Crystal  Symmetry  System  Method  Remark  Result
Al3Ti  I4/mmm  Ru on Al's site, the 4d Al site, D022 structure  PBEsol  not checked against measurements  formation energy above that of the most favorable Ru site, at the Al-rich extreme where the formation energy of a native defect falls to zero 2.39 eV; formation energy above that of the most favorable Ru site, at the Ti-rich extreme where the formation energy of a native defect falls to zero 0.00 eV; relative formation energy of Ru (most stable site = 0) at chemical potentials midway between the two limits 1.15 eV
Σ9 (221)[1-10] symmetric tilt grain boundary in CsCl-type NiAl  -  pulled along its normal at 0 K with the lateral lattice held, 56-site bicrystal 4.0 Å across at its narrowest with boundaries 14 Å apart, 450 eV cutoff, strain counted from the clean bicrystal's length  r²SCAN  a lower structure of the boundary may exist  distance between the Al-Ni neighbours that the load stretches most (at the highest stress) 3.64 Å; radius of the largest void, to the nearest nucleus (at the highest stress) 2.3 Å; largest lateral slip between neighbouring atoms (at the highest stress) 0.5 Å
free-standing (001) slab of monoclinic (P21/c) HfO2 with 6 cation layers  -  2×1 cell, bare, doped with 2 Al for Hf and 1 O vacancy per 53 Å² cell, dopants in the middle layers  r2SCAN+rVV10  not checked against measurements  ⟨ECoN⟩ of Al 4.5; average Al–ligand distance in the first coordination shell 1.836 Å; ⟨q_Bader⟩ of Al 2.50 e; Al–Al nearest-neighbour separation 3.45 Å; shortest Al–vacancy distance d(Al–V_O) 2.19 Å; avg. bond-vector change (far from dopants) 0.06 Å
monoclinic HfO2  P21/c  Cr on Hf's site, charge 0, spin 1, about C1 symmetry, nucleus: Hf with 7 O at 2.05 to 2.26 Å, 3.28 Å from the atom with the most spin  HSE06  hardly checked against measurements for such a metal; the isotropic part lacks core polarization  isotropic hyperfine coupling constant of ¹⁷⁷Hf 6.56 MHz; axial hyperfine constant b of hafnium-177 with A∥ = a + 2b 0.39 MHz
gaseous HfCl2(NH3)  -  name: amminedichlorohafnium  PBE0-D3(BJ)//ωB97X-D3(BJ)  not checked against measurements  vertical ionization potential 6.34 eV; AIE 5.71 eV; vertical electron affinity 0.58 eV; adiabatic EA 0.61 eV; E(neutral) − E(anion) at the anion's equilibrium geometry 0.79 eV
gaseous SnH3Br  -  name: bromotrihydridotin  binary-encounter-Bethe (BEB) theory on Hartree-Fock orbitals with an ωB97M-V threshold  not checked against measurements  maximum total electron ionization cross section σ_max 9.46 Å²; electron energy at the ionization cross section maximum 58 eV
Al(acac)I2 adsorbed on Al/Ir-terminated IrAl(110)  -  acac: acetylacetonate  RPBE//rev-vdW-DF2  the same calculation in rev-vdW-DF2 missed its lab check; some starts fell apart, so it may be short-lived  E_ads (negative if bound) -0.01 eV; ΔE_f (vs. Al(s), CH4(g), H2O(g), HI(g), H2(g)) 2.51 eV
the reaction AlH3Cl* → AlH3* + Cl* on Al-terminated Al3Ta(110)  -  -  optB88-vdW//rev-vdW-DF2  this method puts whole depositions too far uphill  ΔE_rxn (species adsorbed separately) -0.08 eV
F on O's site in amorphous In-Zn oxide (In:Zn = 1:5)  -  at an O site originally bonded to Zn at 2.00 Å, Zn at 2.11 Å, In at 2.15 Å, In at 2.21 Å  HSE06 (relaxed in HSE06)  a learned potential made the glass; not checked against measurements; one site in one model  trap depth E_c − E_t (+1/-1) -0.77 eV
gas-phase ion-pair formation e⁻ + SiCpCl → SiCl⁺ + Cp⁻ + e⁻  -  -  PBE0-D3(BJ)//ωB97X-D3(BJ)  not checked against measurements  thermochemical reaction threshold ΔE(0 K) 8.91 eV
regular Si-Si bond with added H near the interface of SiO2 on Si(001)  -  0.2 Å into the amorphous SiO2 from interface 2  HSE06  one site in one model; shallow levels aren't counted; the passivant doesn't stay bonded at the defect; the defect moves or rebonds away from this site  most stable defect charge state with the Fermi energy at the top of the silicon valence band 1 e; stable charge state at the Si CBM -1 e
substitutional Rh on the Nb site in amorphous NbN  -  mean over sites  r²SCAN  not checked against measurements; a learned potential made the glass; some hops end in hardly any well; sites were chosen for an easy hop of the host's atom  jump barrier into an adjacent niobium vacancy 0.83 eV; excess activation energy of vacancy-mediated hopping over Nb's own (hop barrier difference less vacancy binding) -0.42 eV
rocksalt CTa  -  point defect Al_Ta  r²SCAN  not checked against measurements  triply degenerate eigenvalue of the elastic dipole tensor (> 0 for dilatation of the crystal) -5.6 eV
Si(GeH3)2(SiH3)-H + HF2⁻ (aqueous Si-H cleavage, SiGe cluster model)  -  3 further explicit waters, etchant at 1 mol/L, associative path  ωB97M-V/SMD//B3LYP-D4  this method missed its lab check; the change with temperature is unreliable  overall free-energy barrier ΔG‡ (80 °C, largest climb from the reactants or any earlier minimum) 96.4 kJ/mol; base-10 logarithm of the per-bond Eyring rate in s⁻¹ at 80 °C and an etchant concentration of 1 mol L⁻¹ -1.4
gaseous SiH2  -  name: silylene  ωB97X-D3(BJ)  -  harm. freq. (mode 1/3, ascending) 1035 cm⁻¹; harm. freq. (mode 2/3, ascending) 2084 cm⁻¹; harm. freq. (mode 3/3, ascending) 2086 cm⁻¹
quartz (O2Si)  P3_221  point defect Se_O, net spin 2 μB at charge +2 and 1 μB at charge +1, in a metastable form at charge +2  DD-r2SCAN  -  trap level E_t − E_v (+2/+1) 2.67 eV; trap depth E_c − E_t (+2/+1) 7.92 eV